Task: estimate the r2SCAN and r2SCAN+rVV10 result for BaSb$_2$O$_4$ [C2/m].
Answer: high-frequency dielectric constant 3.73, ε$_0$ − ε$_∞$ 22.0, RI 1.93, birefringence δ 0.233, reflectivity below the band gap 0.101 and electronic polarizability volume 16.4 Å³ per formula unit

Q: What does r²SCAN give for Al4SnO7 [Pmn21] (at 600 K)?
A: The κ$_L$,a is 3.6 W/mK, the lattice thermal conductivity along the b axis is 4.3 W/mK and the κ$_{ph}$ ∥ c is 4.3 W/mK.

Task: estimate the HSE06 result for KBa4Sb3O [I4/mcm].
Answer: high-frequency dielectric constant 6.75, RI 2.60, birefringence δ 0.029, reflectivity below the band gap 0.197 and electronic polarizability volume 50.7 Å³ per formula unit

Task: estimate the r²SCAN result for Al$_2$MgSi$_2$ [P$\bar{3}$m1].
Answer: maximum phonon energy 51 meV

Task: estimate the r²SCAN result for zircon-type VDyO$_4$ (300 K).
Answer: median free path of the heat carriers 36 nm, median group velocity of heat-carrying phonons 3.0 km/s and median relaxation time of heat-carrying phonons 11 ps

Q: What does HSE06 + spin-orbit coupling give for positive charge carriers (holes) in UO$_5$Se [P2$_1$/m]?
A: The Seebeck coefficient (1e+18 cm⁻³ doping, 300 K) is 640 μV K⁻¹, the Seebeck coefficient (1e+19 cm⁻³ doping, 300 K) is 442 μV K⁻¹, the Seebeck coefficient (1e+20 cm⁻³ doping, 300 K) is 251 μV K⁻¹ and the Seebeck coefficient (1e+21 cm⁻³ doping, 300 K) is 99 μV K⁻¹.

Q: What does r²SCAN give for SnCdYb [P$\bar{6}$2m]?
A: The avg. on-site spring constant k of Yb is 60 N/m, the avg. on-site spring constant k of Cd is 58 N/m and the avg. on-site spring constant k of Sn is 96 N/m.

Q: What does HSE06 + spin-orbit coupling give for n-type conduction in ZrCu$_2$SeS$_2$ [C2/m]?
A: The Seebeck coefficient (1e+18 cm⁻³ doping, 300 K) is -482 μV K⁻¹, the Seebeck coefficient (1e+19 cm⁻³ doping, 300 K) is -287 μV K⁻¹, the Seebeck coefficient (1e+20 cm⁻³ doping, 300 K) is -121 μV K⁻¹ and the Seebeck coefficient (1e+21 cm⁻³ doping, 300 K) is -20 μV K⁻¹.